First-principles data

crystal & symmetry & case & theory & remark & bulk modulus K [GPa] \\
\hline
Ag$_3$TaSSe$_3$ & R3m, no. 160 & - & PET-OMat-S (machine-learned potential) & - & 21 \\
TiAl7 & Fm-3m & - & HSEsol & - & 101 \\
K$_2$LiP & Cmcm, no. 63 & - & GGA-PBEsol & - & 19 \\
COSe & R3m, no. 160 & cell parameters taken from COS & HSE06+D3(BJ) & - & 11 \\
Li$_2$RaSiSe$_4$ & I$\bar{4}$2m, no. 121 & - & PET-MAD-S 1.6 (machine-learned potential) & - & 41 \\
TaRh$_2$B$_4$ & Immm, no. 71 & cell parameters taken from TaCo$_2$B$_4$ & GGA-PBEsol & - & 524 \\
WTiPt2 & Cmmm & - & GGA-PBEsol & - & 276 \\
CoNiP & P4/nmm & - & r²SCAN & - & 230 \\
RaNiCl6 & R-3m & - & PET-MAD-S 1.6 (machine-learned potential) & - & 25 \\
RuW3Ni2Cu2Al8 & Fmmm & - & GGA-PBEsol & - & 170 \\
MnPtSe$_4$ & C2/m, no. 12 & - & BEEF-vdW & doubtful: it relaxed to a cell whose proportions differ from the given one's by over 8% & 18 \\
antiperovskite Sc3InN & Pm-3m & - & PET-OMat-S (machine-learned potential) & - & 104 \\